First-principles data

Calculations on the Mn interstitial (Mn_i) in ordered In0.25Al0.75P (space group P-43m) (an ordered alloy) with r2SCAN with HSE06 band edges (remark: a lower state may be missing) yield a max. stable charge state q of 2 e and a lowest stable charge state of 0.00 e.
Calculations on Pb on Ba's site in rhombohedral BaTiO3 (space group R3m) with HSE06 (remark: a further charge may be stable) yield a max. stable charge state q of 2 e and a lowest stable charge state of 0.00 e.
Calculations on Rh at the Li position (RhLi) in ferroelectric lithium metatantalate (space group R3c) with DD-RSH-CAM (remark: a further charge may be stable) yield a max. stable charge state q of 5 e and a lowest stable charge state of -2 e.
Calculations on the C interstitial (C_i) in rhombohedral lanthanum aluminium oxide (space group R-3c) with r2SCAN with HSE06 band edges (remark: a lower state may be missing) yield a max. stable charge state q of 4 e and a lowest stable charge state of -2 e.
Calculations on Gd on Ge's site in Ge4Se3S (space group P-1) (an ordered alloy, on the 2i site with 1 S + 2 Se neighbours at a mean 2.53 Å) with r2SCAN+rVV10 with HSE06 band edges (remark: a further charge may be stable; this method missed its lab check) yield a max. stable charge state q of 1 e and a lowest stable charge state of 0.00 e.
With HSE06, we obtain for interstitial Ag in GaAl3P4 (space group P-43m) (an ordered alloy) (remark: a lower state may be missing; this method missed its lab check) a max. stable charge state q of 1 e and a lowest stable charge state of -1 e.
Calculations on P at the Al position (PAl) in ordered AlSb0.75As0.25 (space group P-43m) (an ordered alloy) with HSE06 (remark: a charge may not be stable) yield a max. stable charge state q of 2 e.
Calculations on vanadium (V, which isn't a vacancy) on Li's site in ferroelectric LiNbO3 (space group R3c) with DD-RSH-CAM (remark: a further charge may be stable; this method missed its lab check) yield a max. stable charge state q of 4 e.
With r2SCAN+rVV10 with HSE06 band edges, we obtain for C at the S position (CS) in ordered GeSe0.25S0.75 (space group P-1) (an ordered alloy, on the 2i site with 3 Ge neighbours at a mean 2.43 Å) a max. stable charge state q of 0.00 e and a lowest stable charge state of -2 e.
With r2SCAN with HSE06 band edges, we obtain for the Au interstitial (Au_i) in hafnium(IV) silicate (space group I41/amd) (remark: a further charge may be stable; a lower state may be missing; the carriers may be the host's own) a max. stable charge state q of 3 e and a lowest stable charge state of -1 e.
With r2SCAN with HSE06 band edges, we obtain for La at the Zr position (LaZr) in zirconium(IV) silicate (space group I41/amd) (remark: a further charge may be stable; this method missed its lab check) a max. stable charge state q of 0.00 e and a lowest stable charge state of -1 e.
Calculations on the Li interstitial (Li_i) in ordered InAs0.25P0.75 (space group P-43m) (an ordered alloy) with DD-RSH-CAM (remark: a lower state may be missing; this method missed its lab check) yield a max. stable charge state q of 1 e and a lowest stable charge state of 0.00 e.